Within DFT (PBEsol), Li2MgHgN2 in No. 160 is found to have a bulk modulus B0 of 94 GPa.
MgHgF4 in P4/mmm was studied in SevenNet-0 (machine-learned potential), where its volume equals 12.5 Å^3/atom.